First-principles data

Q: What does optB88-vdW//r2SCAN+rVV10 give for the reaction 2 SiC4H11O3* → Si2C4H13O6* + C4H9* at a full inhibitor layer of butyltrihydroxysilane (bound by Si(nBu)(OH)3 → SiC4H11O3* + ½ H2; 5.2 per nm²) on clean Mo(110) (A = 1.54 nm² per cell) (remark: r2SCAN+rVV10 missed its lab check on layers' densities and losses; the products may lie far above their lowest places)?
A: The ΔEr (products adsorbed on the surface) is 2.13 eV.

Task: estimate the transition-state theory on r2SCAN+rVV10 result for HfCl4 adsorbed on a full inhibitor layer of benzenethiol (bound by PhSH → C6H5S* + ½ H2; 2.0 per nm²) on clean W(110) (A = 1.48 nm² per cell) (remark: not checked against measurements; with estimated vibrations).
Answer: activation energy for molecular desorption from the Arrhenius equation at 250 °C 0.77 eV, base-10 logarithm of the Arrhenius A factor for non-dissociative desorption in s⁻¹ at 250 °C 18.3, log10(k_des/s⁻¹) for molecular desorption at 150 °C 9.1, log10(k_des/s⁻¹) for molecular desorption at 250 °C 10.9 and log10(k_des/s⁻¹) for molecular desorption at 350 °C 12.1